Computed values

Compound & System & Theory & Remark & Result \\
\hline
bare TiN(100) & reaction Mo(PhEt)2 → Mo(PhEt)* + PhEt* (Mo(PhEt)2 = bis(ethylbenzene)molybdenum) at a full inhibitor layer of trimethoxy(propyl)silane (bound by Si(nPr)(OMe)3 → SiC5H13O2* + CH3O*; 1.7 per nm²), less one molecule per cell,, 1.78 nm² cell & optB88-vdW//r2SCAN+rVV10 & not checked against measurements; a spectator ligand has slipped on or left its metal; an unconfirmed saddle; its electronic state is in doubt & transition-state energy relative to the separated reactants 0.91 eV; surface reaction barrier starting from the adsorbed state 2.08 eV; inhibitor-induced shift in transition-state energy (inhibited minus uninhibited surface, each at its best site) 1.07 eV \\
gas-phase reaction ZnCl(NMe2) → Zn(NMe2) + Cl & - & a collision-limit estimate on CCSD(T)//PBE0-D3(BJ) & not checked against measurements & maximum possible log10 k∞ at 200 °C, k∞ in s⁻¹ -32.6; maximum possible log10 k∞ at 300 °C, k∞ in s⁻¹ -23.9; maximum possible log10 k∞ at 400 °C, k∞ in s⁻¹ -17.8 \\
amorphous InGaZnO$_{4}$ (a-InGaZnO$_{4}$) & O atom (neighbours Ga at 1.88 Å (which has 5 O), Zn at 1.92 Å (4 O), Zn at 1.95 Å (4 O); 3.46 Å from the defect) at an O vacancy (charge +1; the missing O was bonded to 1 Ga and 2 Zn; nearest metals Zn at 1.8 Å, Zn at 2.6 Å, Ga at 3.5 Å, Zn at 3.6 Å and Zn at 3.6 Å) & HSE06 on r2SCAN geometries & not checked against measurements; a learned potential made the glass; it may ionize in a larger cell; this form is never the stable one in HSE06 & Fermi contact coupling A$_{iso}$ of ¹⁷O -74.0 MHz; smallest-magnitude principal value of the ¹⁷O hyperfine tensor -61.0 MHz; principal ¹⁷O hyperfine coupling constant of intermediate magnitude -61.0 MHz; ¹⁷O hyperfine coupling A$_{zz}$ (largest-magnitude principal value) -100 MHz \\
4H-SiC & point defect Ti$_\text{C}$, substitutional site 2b, coordination number 4 with Si ligands, mean bond length at the site 1.88 Å & DD-RSH-CAM & this method missed its lab check on levels & full width at half maximum of the emission band at 300 K for hole capture at charge +1 0.40 eV \\
the gas-phase reaction Al(CH3CH(CH3)O)(CH3)2 + Si(NH2)(OSiH3)3 → Al(NHSi(OSiH3)3)(CH3)2 + CH3CH(CH3)OH & second reactant: a molecular model of an amino group on oxide; surface modeled: silicon oxynitride & PBE0-D3(BJ)//ωB97X-D3(BJ) & not checked against measurements; the pair has a much lower bound form, so the molecule may stay on the site instead; the new group bends back onto the metal, which a surface may not allow & reaction enthalpy ΔH$_{r}$ (298 K) 21.8 kJ/mol \\
the gas-phase dissociation TiCl3(OSiH3) → TiCl2(OSiH3) + Cl & - & ωB97M-V//ωB97X-D3(BJ) & not checked against measurements & BDE at 0 K 3.76 eV \\
gas-phase dissociative ionization e⁻ + NHEt → C2H5 + NH⁺ + 2 e⁻ & parent molecule: ethylaminyl radical & ωB97M-V//ωB97X-D3(BJ) & not checked against measurements; a ground state's spin is unsure & minimum energy thermochemically required for the reaction at 0 K 16.81 eV \\
reaction Mo(N(CH3)2)2* + H* → Mo(N(CH3)2)* + HN(CH3)2* on Mo/N-terminated β-Mo2N(001) & - & optB88-vdW//rev-vdW-DF2 & this method puts whole depositions too far uphill & reaction energy E$_{rxn}$, non-interacting separate adsorbates 0.97 eV \\
AlH$_{2}$I on the mixed aluminum/nickel-terminated NiAl (110) surface & - & r2SCAN+rVV10//rev-vdW-DF2 & the same calculation in rev-vdW-DF2 missed its lab check & adsorption energy ΔE$_{ads}$ (exothermic negative) -2.48 eV; energy of formation from Al(s), HI(g) and H$_{2}$(g) -2.47 eV \\
outward H diffusion at stepped Mo(321) & the most weakly bound atom of an adsorbed layer of 10.8 H atoms/nm² (6 per cell), with the others left on the surface, from its most stable site up to 2.15 Å deep to that on the surface, no tunneling & r2SCAN+rVV10 + harmonic transition-state theory on rescaled rev-vdW-DF2 geometries and vibrations & not checked against measurements; a lower route may have been missed & log10 k (k in s⁻¹) at 200 °C 10.4; log10 k (k in s⁻¹) at 300 °C 10.9; log10 k (k in s⁻¹) at 400 °C 11.3 \\
the N-terminated rock-salt TaN(111) / Al-terminated θ-CuAl2(110) junction & listed from the bottom up, matched at 7:3 surface cells, strained by up to 1.6%, each crystal's close-packed rows turned from the last one's by 17° & RPBE & the same calculation in r2SCAN missed its lab check; an idealized interface & work of adhesion between TaN (bottom) and CuAl$_{2}$ (top) 0.43 J/m2 \\
h-BN & point defect V$_\text{B}$, measured cell parameters, net charge -1, electron spin 1, defect symmetry close to D3h & HSE06 hybrid DFT & - & total spin population on the B atoms 0.03 electrons; total spin population on the N atoms 1.97 electrons \\